{"formula": "melilite-type Sr2MnGe2OS6", "case": "Sb incorporated on the Ge sublattice, 1 of 8 replaced", "xc": "r²SCAN", "remark": "not the ground state; doubtful", "calculated E_LUMO − E_HOMO [eV]": 0.557}
{"formula": "monoclinic AuCuTeSe3", "sg": "P21/m", "case": "Bi incorporated on the Te sublattice, 1 of 8 replaced", "xc": "r²SCAN", "calculated E_LUMO − E_HOMO [eV]": 0.000}
{"formula": "monoclinic YScN2", "sg": "C2/m", "case": "C incorporated on the N sublattice (next to 5 Sc and 1 Y), 1 of 16 replaced", "xc": "LDA", "calculated E_LUMO − E_HOMO [eV]": 0.000}
{"formula": "hexagonal FrZnAs", "sg": "P63/mmc", "case": "neutral As on the Zn site, 24 atoms/cell", "xc": "PBEsol", "calculated E_LUMO − E_HOMO [eV]": 0.000}
{"formula": "WMo2Se2Te4", "sg": "P-6m2", "case": "P substituting for Te (site 2 of 2), 1 in 16", "xc": "r²SCAN", "remark": "doubtful: the moment doesn't fit the electron count, so bands are partly filled on this k-mesh", "calculated E_LUMO − E_HOMO [eV]": 0.000}
{"formula": "hexagonal MoSTe", "sg": "P-6m2", "case": "neutral S on the Te site, 54 atoms/cell", "xc": "r2SCANh", "calculated E_LUMO − E_HOMO [eV]": 0.104}
{"formula": "tetragonal AgIn5Te8", "sg": "P-42m", "case": "Sb incorporated on the Te sublattice (next to 1 Ag and 2 In), 1 of 16 replaced", "xc": "AM05", "calculated E_LUMO − E_HOMO [eV]": 0.000}
{"formula": "orthorhombic ordered Ge0.75Si0.25", "sg": "Pmc21", "case": "neutral Si vacancy, 32 atoms/cell", "xc": "HSE06", "calculated E_LUMO − E_HOMO [eV]": 0.000}
{"formula": "rhombohedral Bi8Se5Cl", "sg": "R3m", "case": "intermediate pair configuration", "xc": "LDA", "calculated E_LUMO − E_HOMO [eV]": 0.000}
{"formula": "trigonal In2AlPSb2", "sg": "P3m1", "xc": "HSE06", "calculated E_LUMO − E_HOMO [eV]": 0.181}
{"formula": "rhombohedral Sb4Te3", "sg": "R-3m", "case": "P incorporated on the Sb sublattice (site 2 of 4), 1 of 32 replaced", "xc": "TM", "calculated E_LUMO − E_HOMO [eV]": 0.000}
{"formula": "tetragonal Cu2ZnGeTe4", "sg": "I-4", "case": "B incorporated on the Zn sublattice, 1 of 5 replaced", "xc": "r²SCAN", "calculated E_LUMO − E_HOMO [eV]": 0.000}